compound & symmetry & system & functional & mean atomic volume [Å³/atom] \\
\hline
In$_2$CuVS$_4$ & No. 38 & - & DFT-LDA & 21.5 \\
TaVSi$_2$As$_2$ & No. 99 & +2.4% biaxial strain parallel to (110) & HSE06 hybrid DFT & 15.6 \\